Computed values

DyZnGa (P6_3mc) | DFT (r2SCAN) | electrical resistivity due to phonon scattering at 300 K in the direction of highest conductivity, calculated with r²SCAN: 14.81 uOhm cm | r2SCAN electrical resistivity anisotropy ratio (max/min): 3.74 | phonon-limited resistivity at 77 K from the Ziman formula (r2SCAN): 3.30 uOhm cm | r2SCAN relative temperature coefficient of the electron-phonon resistivity, d(ln ρ)/dT, at 300 K: 0.356 % per K | r2SCAN Drude scattering time τ at 300 K: 40.2 fs | ħω_p (r²SCAN): 2.49 eV